{"compound": "(Si, Sn) co-doped monoclinic ZrO2 (P21/c) with 6.25% Si and 6.25% Sn on the cation sites", "system": "cell and ions relaxed to zero stress, single Zr28Si2Sn2O64 SQS cell", "method": "DFT (LDA)", "remark": "a more distorted form of the stress-free monoclinic phase is lower", "mean static permittivity (at fixed strain)": 19.5, "lowest principal static permittivity (at fixed strain)": 16.6, "middle principal static permittivity (at fixed strain)": 19.3, "highest principal static permittivity (at fixed strain)": 22.8}
{"compound": "rutile TiO2 supercell (16 formula units) containing 1 oxygen vacancy and 1 Ca substituting for Ti", "system": "lowest arrangement found, stress-free, space group Fmm2, the ideal rutile cell's axes a ≤ b, single domain at 0 K and fixed strain", "method": "r2SCAN+rVV10 with PBEsol's Born charges and ε∞", "remark": "this method missed its lab check; the rutile cell can't hold a distortion that may lower it; undoped rutile TiO2 comes out much too soft", "mean static permittivity": 128, "static permittivity along a": 97.2, "static permittivity along b": 97.2, "static permittivity along c": 190}
{"compound": "rocksalt SrO/BaO (001) superlattice", "system": "2 and 1 cation planes in turn, stress-free, space group I4/mmm, pseudocubic axes a ≤ b, single domain at 0 K and fixed strain", "method": "r2SCAN+rVV10 with PBEsol's Born charges and ε∞", "remark": "not checked against measurements", "mean static permittivity": 29.5, "static permittivity normal to the layers": 35.9, "static permittivity along a": 26.2, "static permittivity along b": 26.2, "static permittivity along c": 35.9}
{"compound": "Ta,N-codoped monoclinic HfO2 (P21/c) with Ta on 6.25% of cation sites and N on 3.12% of anion sites", "system": "cell and ions relaxed to zero stress, single Hf30Ta2O62N2 SQS cell", "method": "DFT-HSE06", "mean static permittivity (at fixed strain)": 17.7, "lowest principal static permittivity (at fixed strain)": 14.6, "middle principal static permittivity (at fixed strain)": 18.6, "highest principal static permittivity (at fixed strain)": 19.8}
{"compound": "Ge-doped t-Hf0.5Zr0.5O2 (P42/nmc, 6.25% Ge on cation sites)", "system": "on a (111) polar-phase template at +3% epitaxial strain, in its own energetically favored orientation, one Hf15Zr15Ge2O64 quasirandom configuration", "method": "r2SCAN+rVV10", "remark": "this method missed its lab check; the tetragonal cell is distorted, and is tetragonal only on average", "mean static permittivity (at fixed strain)": 31.7, "static permittivity normal to the film (at fixed strain, with its fourfold axis at about 55° to the film's normal)": 25.0, "lowest principal static permittivity (at fixed strain)": 19.9, "middle principal static permittivity (at fixed strain)": 28.1, "highest principal static permittivity (at fixed strain)": 47.3}
{"compound": "(Al, Ta) co-doped monoclinic ZrO2 (P21/c) with 6.25% Al and 6.25% Ta on the cation sites", "system": "cell and ions relaxed to zero stress, single Zr28Al2Ta2O64 SQS cell", "method": "DFT-PBEsol", "mean static permittivity (at fixed strain)": 20.8, "lowest principal static permittivity (at fixed strain)": 17.2, "middle principal static permittivity (at fixed strain)": 21.7, "highest principal static permittivity (at fixed strain)": 23.5}
{"compound": "Pca2₁ Hf0.5Zr0.5O2 with 6.25% Nb on cation sites and 3.12% N on anion sites", "system": "cell and ions relaxed to zero stress, single Hf15Zr15Nb2O62N2 SQS cell", "method": "r2SCAN+rVV10", "mean static permittivity (at fixed strain)": 24.2, "static permittivity along the long axis a (at fixed strain)": 20.5, "static permittivity along b (at fixed strain)": 26.1, "static permittivity along the polar axis c (at fixed strain)": 26.1}
{"compound": "Hf0.5Zr0.5O2 in space group Pca2₁ (No. 29)", "system": "(001)-oriented film at +3% biaxial strain, single Hf16Zr16O64 special quasirandom structure", "method": "DFT-PBEsol", "remark": "not checked against measurements", "mean static permittivity (at fixed strain)": 28.7, "static permittivity normal to the film (at fixed strain)": 28.4, "mean optical permittivity": 5.32, "static permittivity along the long axis a (at fixed strain)": 22.9, "static permittivity along b (at fixed strain)": 34.7, "static permittivity along the polar axis c (at fixed strain)": 28.4}
{"compound": "P21/c-HfO2", "system": "film constrained in plane to the (011) net of the polar phase, biaxially strained by 0%, in its own energetically favored orientation", "method": "DFT (LDA)", "remark": "not checked against measurements", "mean static permittivity (at fixed strain)": 21.8, "static permittivity normal to the film (at fixed strain, with its long axis at about 45° to the film's normal, its twofold axis in the film's plane and the normal within its acute angle)": 18.2, "mean optical permittivity": 4.98, "lowest principal static permittivity (at fixed strain)": 15.7, "middle principal static permittivity (at fixed strain)": 22.9, "highest principal static permittivity (at fixed strain)": 26.9}
{"compound": "HfO2, tetragonal, S.G. P42/nmc, cation sites 6.25% Ca and 6.25% Mo", "system": "cell and ions relaxed to zero stress, single Hf28Ca2Mo2O64 SQS cell", "method": "DFT-r2SCAN", "remark": "the same calculation in r2SCAN+rVV10 missed its lab check; the tetragonal cell is distorted, and is tetragonal only on average; the cell is held, and may deform if free", "mean static permittivity (at fixed strain)": 31.0, "lowest principal static permittivity (at fixed strain)": 22.8, "middle principal static permittivity (at fixed strain)": 31.4, "highest principal static permittivity (at fixed strain)": 38.9}
{"compound": "t-HfO2:Y (P42/nmc) with 6.25% Y on the cation sublattice and 1.56% charge-compensating V_O on the O sublattice", "system": "cell and ions relaxed to zero stress, single Hf30Y2O63 SQS cell", "method": "DFT-PBEsol", "remark": "the same calculation in r2SCAN+rVV10 missed its lab check; linear only in small fields; functionals disagree widely", "mean static permittivity (at fixed strain)": 59.4, "lowest principal static permittivity (at fixed strain)": 21.4, "middle principal static permittivity (at fixed strain)": 77.0, "highest principal static permittivity (at fixed strain)": 79.6}
{"compound": "tetragonal (P42/nmc) Hf0.5Zr0.5O2 with Ba on 3.12% of the cation sites and compensating vacancies on 1.56% of the O sites", "system": "clamped to the polar phase's (111) plane at +2% biaxial strain, in its own lowest orientation, one quasi-random Zr16Hf15BaO63 cell", "method": "DFT-PBEsol", "remark": "the same calculation in r2SCAN+rVV10 missed its lab check; the tetragonal cell is distorted, and is tetragonal only on average", "mean static permittivity (at fixed strain)": 32.2, "static permittivity normal to the film (at fixed strain, with its fourfold axis at about 55° to the film's normal)": 27.1, "lowest principal static permittivity (at fixed strain)": 26.7, "middle principal static permittivity (at fixed strain)": 27.7, "highest principal static permittivity (at fixed strain)": 42.2}